surface dissociation step CH3N(CH2)CH2CH2N(CH3)CH3* + * → CH3N(CH)CH2CH2N(CH3)CH3* + H* on Al/Co-terminated CoAl(110); harmonic transition-state theory on rev-vdW-DF2 (remark: this method missed its lab check on barriers); log10 of the forward rate constant in s⁻¹ (200 °C) 11.5; log10 of the forward rate constant in s⁻¹ (300 °C) 11.8; log10 of the forward rate constant in s⁻¹ (400 °C) 12.0; log10 of the backward rate constant in s⁻¹ (300 °C, per site at unit coverages) 6.1